First-principles data

Calculations on γ-InSe (R3m) with 2 % of the Se atoms substituted by As, i.e. 3.4×10²⁰ As per cm³ (bulk van der Waals crystal, ordered neutral dopants on the site next to 3 In in the layer's lower half along z, lattice fixed at undoped-host r2SCAN+rVV10 values, 3m site, without spin-orbit coupling) with TASK on r2SCAN+rVV10 geometries (remark: not checked against measurements; another form is close in energy, and other methods may prefer it) yield a number of valence-band holes per acceptor of 1.

Calculations on V-doped Ge (Fd-3m, 6.8×10²⁰ cm⁻³, 1.56 at.% substitutional V) (regularly spaced neutral dopants, constrained to the pristine r2SCAN cell, no SO coupling, CBM assigned to the L point) with HSE06 on r2SCAN geometries (remark: not checked against measurements) yield a number of valence-band holes per acceptor of 1.

Calculations on GaAlAs2 (space group P-4m2) in which Cd replaces 3.12% of the Ga atoms (3.4×10²⁰ cm⁻³) (atomically ordered alloy, neutral dopants on a regular lattice, r2SCAN cell of the dopant-free crystal, SOC off) with DFT-r2SCAN (remark: not checked against measurements) yield a number of valence-band holes per acceptor of 1.

With TASK on r2SCAN+rVV10 geometries, we obtain for hexagonal 2H-MoSe2 (P63/mmc) with Se sites 1% occupied by Sb (3.2×10²⁰ dopants/cm³) (ordered uncharged dopants in a bulk layered crystal, r2SCAN+rVV10-optimized lattice of the undoped material, spin-orbit effects ignored) (remark: not checked against measurements) a number of valence-band holes per acceptor of 1.

With TASK on r2SCAN geometries, we obtain for InSb (F-43m) with Sn on 3.12% of the Sb sites (4.5×10²⁰ cm⁻³) (periodic array of neutral dopants, at the undoped r2SCAN+rVV10 lattice, no spin-orbit coupling) (remark: not checked against measurements) a number of valence-band holes per acceptor of 1.

Calculations on InSb (space group F-43m) doped with 4.5×10²⁰ cm⁻³ Cd occupying 3.12% of the In sublattice (ordered neutral dopants, r2SCAN+rVV10 lattice parameters of the pristine host, spin-orbit coupling neglected) with TASK on r2SCAN geometries (remark: not checked against measurements) yield a number of valence-band holes per acceptor of 1.

Calculations on GaP (space group F-43m) doped with 3.9×10²⁰ cm⁻³ Mg occupying 1.56% of the Ga sublattice (regularly spaced neutral dopants, constrained to the pristine r2SCAN cell, no SO coupling) with TASK on r2SCAN geometries (remark: not checked against measurements) yield a number of valence-band holes per acceptor of 1.

Calculations on GaSb (space group F-43m) doped with 5.5×10²⁰ cm⁻³ C occupying 3.12% of the Sb sublattice (ordered neutral dopants, r2SCAN+rVV10 lattice parameters of the pristine host, spin-orbit coupling neglected) with TASK on r2SCAN geometries (remark: not checked against measurements) yield a number of valence-band holes per acceptor of 1.

Calculations on GaSb (space group F-43m) doped with 5.5×10²⁰ cm⁻³ Mg occupying 3.12% of the Ga sublattice (ordered neutral dopants, r2SCAN+rVV10 lattice parameters of the pristine host, spin-orbit coupling neglected) with DFT-r2SCAN (remark: not checked against measurements) yield a number of valence-band holes per acceptor of 1.

Calculations on GaAlAs2 (space group P-4m2) in which Zn replaces 6.25% of the Ga atoms (6.8×10²⁰ cm⁻³) (atomically ordered alloy, neutral dopants on a regular lattice, r2SCAN cell of the dopant-free crystal, SOC off) with HSE06 on r2SCAN geometries (remark: not checked against measurements) yield a number of valence-band holes per acceptor of 1 and a computed intrinsic band gap of the host material of 1.825 eV.

Calculations on ZnSe (space group F-43m) doped with 3.4×10²⁰ cm⁻³ P occupying 1.56% of the Se sublattice (regularly spaced neutral dopants, constrained to the pristine r2SCAN cell, no SO coupling) with LAK on r2SCAN geometries (remark: not checked against measurements) yield a number of valence-band holes per acceptor of 1.

Calculations on InSb (F-43m) with Be on 6.25% of the In sites (9.0×10²⁰ cm⁻³) (periodic array of neutral dopants, at the undoped r2SCAN+rVV10 lattice, no spin-orbit coupling) with LAK on r2SCAN geometries (remark: not checked against measurements) yield a number of valence-band holes per acceptor of 1.